Computed values

LAK run on triclinic CsKSb2SSe3 (space group P1) finished: energy of mixing ΔE_mix (reference states: K2Sb2SSe3 and Cs2Sb2SSe3, both in space group P1) = 24.26 meV/atom